At the DFT (LDA) level, a 3-layer stack of MoSe2 in AbA BcB CaC stacking (sites lettered from the bottom, anions in capitals, doped by two symmetric gates, carriers at 300 K, atoms held fixed) (remark: not checked against measurements) shows a share of the carriers on layer 1 from the bottom with 0.3×10¹³ holes per cm² of 0.13, a share of the carriers on layer 2 from the bottom with 0.3×10¹³ holes per cm² of 0.57, a share of the carriers on layer 3 from the bottom with 0.3×10¹³ holes per cm² of 0.30, a share of the carriers on layer 1 from the bottom with 0.3×10¹³ electrons per cm² of 0.39, a share of the carriers on layer 2 from the bottom with 0.3×10¹³ electrons per cm² of 0.45 and a share of the carriers on layer 3 from the bottom with 0.3×10¹³ electrons per cm² of 0.16. According to DFT (LDA), a 3 ML film of WS2 with layer sequence (AbA)(BcB)(CaC) (planes listed from the bottom, A/B/C for anions, doped via symmetric top and back gates, Fermi-Dirac smearing of 300 K, atomic coordinates frozen) (remark: not checked against measurements) has a share of the carriers on layer 1 from the bottom with 0.3×10¹³ holes per cm² of 0.15, a share of the carriers on layer 2 from the bottom with 0.3×10¹³ holes per cm² of 0.57, a share of the carriers on layer 3 from the bottom with 0.3×10¹³ holes per cm² of 0.28, a share of the carriers on layer 1 from the bottom with 0.3×10¹³ electrons per cm² of 0.42, a share of the carriers on layer 2 from the bottom with 0.3×10¹³ electrons per cm² of 0.43 and a share of the carriers on layer 3 from the bottom with 0.3×10¹³ electrons per cm² of 0.15. According to r²SCAN+rVV10, a 3-layer stack of MoS2 in AbA BcB CaC stacking (sites lettered from the bottom, anions in capitals, doped by two symmetric gates, carriers at 300 K, atoms held fixed) (remark: not checked against measurements) has a share of the carriers on layer 1 from the bottom with 0.3×10¹³ holes per cm² of 0.16, a share of the carriers on layer 2 from the bottom with 0.3×10¹³ holes per cm² of 0.56, a share of the carriers on layer 3 from the bottom with 0.3×10¹³ holes per cm² of 0.28, a share of the carriers on layer 1 from the bottom with 0.3×10¹³ electrons per cm² of 0.70, a share of the carriers on layer 2 from the bottom with 0.3×10¹³ electrons per cm² of 0.24 and a share of the carriers on layer 3 from the bottom with 0.3×10¹³ electrons per cm² of 0.07.